Calculated properties

Crystal, Symmetry, Case, Method, Remark, ¹⁷O NQCC [MHz], Voronoi atomic spin population ρ [electrons]
monoclinic ZrO2, P21/c, "Ge on Zr's site next to a vacancy of O, charge -1, spin 1/2, on the O site with 3 Zr at a mean 2.09 Å, about C1 symmetry, nucleus: O with 1 Ge at 1.88 Å and 2 Zr at 2.05 to 2.16 Å, 1.88 Å from the atom with the most spin", r2SCAN on HSE06 geometries, -, -3.25, 0.036
m-HfO2, -, "oxygen self-interstitial next to a tungsten dopant on a hafnium site, charge +1, spin 1/2, about C1 symmetry, nucleus: O with 1 O at 2.03 Å and 3 Hf at 2.09 to 2.19 Å, 2.03 Å from the atom with the most spin", r2SCAN on HSE06 geometries, this charge is never the stable one, -4.05, 0.395